At the PET-OMat-S (machine-learned potential) level, Hg₃Zn₄Se₇ [R3] (at the lattice parameters of Cd₃Zn₄Se₇) shows a min. optical phonon freq. at Γ (imag. as negative) of 29.49 cm⁻¹.